First-principles data

Within HSE06 (partly with r2SCAN force constants) + T-matrix and Boltzmann transport, a substitutional Pt impurity at the Al site (Pt(Al)) in wurtzite AlN [P6_3mc] (neutral defect with 3 unpaired electrons, concentration 1 × 10²⁰ cm⁻³) (remark: the same calculation in r2SCAN missed its lab check; leaves out scattering by the defect's spin or reorientation) is found to have an average defect scattering rate of 2 THz phonons from mass contrast alone of 9.0 ns⁻¹, an average defect scattering rate of 3 THz phonons from mass contrast alone of 190 ns⁻¹, an average defect scattering rate of 4 THz phonons from mass contrast alone of 500 ns⁻¹, an average defect scattering rate of 6 THz phonons from mass contrast alone of 83 ns⁻¹, an average defect scattering rate of 8 THz phonons from mass contrast alone of 57 ns⁻¹ and an average defect scattering rate of 12 THz phonons from mass contrast alone of 76 ns⁻¹.
wurtzite AlN doped with O (12.5% of anion sites), charge-compensated by cation vacancies (4.17% of cation sites) (fully relaxed Al46N42O6 supercell) was studied in DFT-LDA (remark: the same calculation in r2SCAN+rVV10 missed its lab check), where its high-frequency dielectric constant perpendicular to the c axis equals 4.22 and its ε∞ parallel to c equals 4.42.
Within PBEsol ΔSCF on r2SCAN geometries, a substitutional F impurity at the O site (F(O)) in Ga1 In1 O4 Zn1 [P2/m] (Ga and Zn ordered in rows, charge +1, on the O site with 1 Zn at 1.98 Å and 3 In at 2.15 to 2.17 Å, atom: O with 1 Zn at 2.02 Å and 3 In at 2.13 to 2.19 Å, 2.8 Å from the defect) (remark: such values missed their lab check) is found to have an O 1s XPS chemical shift vs. the equivalent site in the defect-free crystal of 0.56 eV and an O 1s XPS chemical shift vs. the mean of all oxygen sites in the defect-free crystal of 0.32 eV.
A Ga atom (bonded to 4 O; 3.98 Å from the defect) at interstitial H (charge -1; as H on metal; nearest metals Ga at 1.6 Å, Ga at 2.1 Å, Ga at 2.9 Å, Zn at 3.1 Å and Zn at 3.2 Å) in amorphous gallium zinc oxide with an atomic Ga:Zn ratio of 2:1 was studied in HSE06 on r2SCAN geometries (remark: such values missed their lab check; a learned potential made the glass; usually not the lowest form at this charge; includes a lasting rearrangement of the glass), where its gallium-71 quadrupolar coupling C_Q equals 5.9 MHz.
Within DFT (r2SCAN), Sc-substituted wurtzite GaN (16.7% of all cation sites) with substitution limited to every second c-plane cation layer (stress-free Ga40Sc8N48 supercell, coherent polarization reversal via the layered hexagonal structure) is found to have a switched charge density along c divided by two (Ps) of 125.9 μC/cm².
Within r2SCAN ΔSCF on r2SCAN+rVV10 geometries, an N atom (in C4H13N2Si; bonded to 2 C and Si; one of 2 alike) of the adsorbed product of the step Si-H* + SiH(NMe2)3 → Si-SiH(NMe2)2* + HNMe2 on Si(100)-(2×1), with one H on each dimer atom (coverage 0.85 per nm²) (remark: not checked against measurements; the product may have lower forms) is found to have a N 1s core-level shift (CLS) referenced to N with 2 C and one Si as bonded neighbors in the free tris(dimethylamino)silane (3DMAS) molecule of -0.85 eV, an initial-state N 1s binding-energy shift vs. N bound to 2 C and Si in gas-phase tris(dimethylamino)silane (TDMAS) of 0.71 eV and a final-state (screening) part of the N 1s shift (relative to N bonded to 2 C and Si in gaseous SiH(NMe2)3) of -1.56 eV.
Within hybrid DFT (HSE06), an O vacancy with added Cl near the interface of orthorhombic Hf0.5Zr0.5O2(100) on amorphous SiO2 (0.3 Å beyond interface 1, inside orthorhombic Hf0.5Zr0.5O2) (remark: one site in one model; a metastable level; includes a wider rearrangement of the stack; this method missed its lab check) is found to have an Et − EV (+3/+2, o-Hf0.5Zr0.5O2) of 1.03 eV, an Et − EV (+2/+1, o-Hf0.5Zr0.5O2) of 0.73 eV, an Et − EV (+1/0, o-Hf0.5Zr0.5O2) of 5.22 eV and an Et − EV (0/-1, o-Hf0.5Zr0.5O2) of 3.87 eV.
a two-atom system of uncharged V and Kr in free space (putative electronic ground state) was studied in scalar-relativistic r2SCAN, where its highest occupied molecular orbital (HOMO) energy at r = 0.6 Å equals -3.15 eV, its highest occupied molecular orbital (HOMO) energy at r = 0.7 Å equals -4.34 eV, its highest occupied molecular orbital (HOMO) energy at r = 0.8 Å equals -4.25 eV, its highest occupied molecular orbital (HOMO) energy at r = 0.9 Å equals -4.72 eV, its highest occupied molecular orbital (HOMO) energy at r = 1 Å equals -4.37 eV and its highest occupied molecular orbital (HOMO) energy at r = 1.1 Å equals -4.40 eV.
Pb_Si at a single Shockley stacking fault (1SSF) of type (3,1) on (0001) in C1 Si1 [P6_3mc] (4H stacking, Zhdanov indices ordered towards the Si face, total charge 0 e) was studied in r2SCAN (VASP), where its lead Bader net charge at the nearest site to the fault plane equals 1.1 e, its d_min(Pb–C) at the site closest to the fault plane equals 2.146 Å, its distance of the Pb atom from its nominal position when occupying the site nearest the fault plane equals 0.00 Å, its Bader charge of Pb far from the fault equals 1.1 e, its smallest lead–carbon separation well away from the fault equals 2.149 Å and its off-center displacement of Pb far from the fault equals 0.00 Å.
Cl_O in a-Ga2O3 (O site, pre-defect bonds to Ga of 1.81/1.87/1.92 Å, EF = EC, vs. ½Cl2 and ½O2) was studied in DD-PBE0 (remark: a learned potential made the glass; not checked against measurements; one site in one model), where its formation energy of the defect in the +1 charge state equals 5.33 eV and its formation energy of the defect in the -1 charge state equals 4.22 eV.
the reaction MoF3* → MoF2* + F* on Mo(111) was studied in r2SCAN+rVV10//rev-vdW-DF2 (remark: the same calculation in rev-vdW-DF2 missed its lab check), where its transition-state energy relative to the adsorbed reactant equals 0.24 eV.
Within DFT (r2SCAN), a free-standing [100] NW (diameter 1.46 nm) of Al1 Rh1 [Pm-3m] (longitudinal transport at 300 K, one 38-atom Al19Rh19 unit per period) (remark: not checked against measurements) is found to have a ballistic Landauer conductance of 9.99 G₀, a ballistic conductance per unit cross-sectional area of 0.459 ×10¹⁵ S/m², a per-area ballistic conductance ratio (G/A)/(G/A)_bulk of 0.980 and a ratio of electrical conductivity to that of the bulk for a common constant relaxation time of 0.844.
The solute Si on the (111) surface of Cu [Fm-3m] (unreconstructed, with the A step (close-packed, with a square microfacet), on the vicinal (557) surface with terraces 12.4 Å wide, one Si per 7.6 Å of step, with Si attached to the step as an adatom) was studied in DFT (PBEsol), where its vertical distance above the unrelaxed step edge equals -0.24 Å, its signed horizontal distance from the ideal, unrelaxed step edge (downhill positive) equals 1.96 Å and its nearest Si–Cu separation equals 2.33 Å.
Within HSE06 on r2SCAN geometries, a Zn atom (bonded to 4 O; to 3 O without the defect; 2.46 Å from the defect) at interstitial H (charge -1; as a hydroxyl; nearest metals Ga at 2.4 Å, Zn at 2.5 Å, Ga at 2.8 Å, Ga at 2.9 Å and In at 3.0 Å) in amorphous indium gallium zinc oxide with an atomic ratio of In:Ga:Zn = 4:2:3 (remark: such values missed their lab check; a learned potential made the glass; it may ionize in a larger cell; metals trap two of the electrons, and in HSE06 such forms are almost never as stable as charge +1; includes a lasting rearrangement of the glass) is found to have a ⁶⁷Zn quadrupole coupling constant (C_Q) of -28.4 MHz.
the gas-phase dissociative ionization e⁻ + OF → O⁺ + F + 2 e⁻ was studied in PBE0-D3(BJ)//ωB97X-D3(BJ) (remark: not checked against measurements), where its thermodynamic threshold (T = 0 K) equals 16.10 eV.
Within HSE06 on r2SCAN+rVV10 geometries, centrosymmetric orthorhombic (Pbcn) Hf0.5Zr0.5O2 with Ce dopants on 6.25% of the metal sites (epitaxially strained to the (111) plane of the polar phase at +2% biaxial strain, in its own lowest-energy orientation, single Hf15Zr15Ce2O64 SQS) (remark: not checked against measurements) is found to have an energy above the polar Pca2_1 film of 19.2 meV per formula unit.